Calculated properties

reactant complex of the gas-phase abstraction CuI + SiCl3 → Cu + SiCl3I, doublet | ωB97X-D3(BJ) | Cu–I distance (bond broken in the reaction) 2.38 Å | copper-iodine bond order from Mayer analysis for the bond that the reaction breaks 1.09 | Si–I separation for the bond created by the reaction 4.24 Å | Si–I Mayer BO (bond made in the reaction) 0.08
transition structure for gas-phase silyl-group transfer between CuI and SiHCl₃ to form Cu(SiCl₃) and HI, singlet path | ωB97X-D3(BJ) | d(Cu–I) of the breaking bond 2.42 Å | order of the breaking copper-iodine bond from Mayer analysis 0.92 | d(H–Si) of the breaking bond 2.41 Å | order of the breaking hydrogen-silicon bond from Mayer analysis 0.13 | forming Cu–Si bond length 2.27 Å | MBO(Cu···Si) for the bond being formed 0.80